First-principles data

Formula; System; Method; Remark; Result
perovskite-type CaZrO3; (110)-oriented film under -2% biaxial strain, Pnma phase; DFT-LDA; not checked against measurements; theoretical bandgap energy 4.00 eV
wurtzite-structure GaN with 25% of its cation sites occupied by Nd; zero pressure, one Ga36Nd12N48 SQS; HSE06 hybrid DFT; "this method missed its lab check; 4f levels left out"; theoretical bandgap energy (counting any defect levels) 2.64 eV
Ga-doped monoclinic Hf0.5Zr0.5O2 (P21/c) with Ga on 6.25% of cation sites and charge-compensating vacancies on 1.56% of O sites; in-plane lattice fixed to the polar phase's (111) plane at -2% biaxial strain, most stable orientation of this phase, one Hf15Zr15Ga2O63 special quasirandom structure; HSE06 on r²SCAN+rVV10 geometries; "not checked against measurements; the monoclinic phase is strongly distorted"; theoretical bandgap energy (counting any defect levels) 5.49 eV
Ca and Ti co-doped wurtzite Al0.67Sc0.33N (4.17% and 4.17% of cation sites, respectively); zero pressure, one Al28Sc16Ti2Ca2N48 SQS; HSE06 hybrid DFT; this method missed its lab check; theoretical bandgap energy (counting any defect levels) 3.77 eV
h-BN-like Al0.75Sc0.25N with 2.08% B substitution on the cation sublattice, layers constrained to be planar; zero pressure, one Al35Sc12BN48 SQS; DFT (PBEsol); the same calculation in HSE06 missed its lab check; theoretical bandgap energy (counting any defect levels) 1.73 eV
wurtzite-structure AlN with 8.33% of its cation sites occupied by Sc; (0001) film biaxially strained by +2%, one Al44Sc4N48 SQS, P reversal in 48 f.u., lowest path found, path unconstrained; HSE06 on r²SCAN+rVV10 geometries; -; theoretical bandgap energy (at the transition state) 4.67 eV
layered hexagonal (held flat) Al0.67Sc0.33N with Ga on 25% of the cation sites; stress-free, one quasi-random Al20Sc16Ga12N48 cell; r2SCAN meta-GGA; the same calculation in HSE06 missed its lab check; theoretical bandgap energy (counting any defect levels) 2.07 eV
perovskite-type SrTiO3; pseudomorphic (111) layer, biaxial strain ε∥ = +3%, Cc; HSE06 on r²SCAN+rVV10 geometries; not checked against measurements; theoretical bandgap energy 3.69 eV
monoclinic (P21/c) HfO2 with Al on 3.12% of the cation sites and Nb on 3.12% of the cation sites; stress-free, one quasi-random Hf30AlNbO64 cell; r²SCAN+rVV10; not checked against measurements; theoretical bandgap energy (counting any defect levels) 3.43 eV
an SnS-type monolayer of SnS; at -2% strain along the zigzag axis with the other axis held, relaxed from a polar start; DFT-LDA; not checked against measurements; theoretical bandgap energy 1.06 eV
Ca and Hf co-doped wurtzite Al0.67Sc0.33N (8.33% and 8.33% of cation sites, respectively); zero pressure, one Al24Sc16Hf4Ca4N48 SQS; r2SCAN meta-GGA; the same calculation in HSE06 missed its lab check; theoretical bandgap energy (counting any defect levels) 2.47 eV
rutile-type TiO2 with 2 substitutional Sc on the Ti sublattice and 1 vacancy on the O sublattice per 12-formula-unit cell; Pm-symmetry configuration, lowest in energy of those found, stress σ = 0; HSE06 on r²SCAN+rVV10 geometries; "not checked against measurements; the rutile cell can't hold a distortion that may lower it"; theoretical bandgap energy 3.49 eV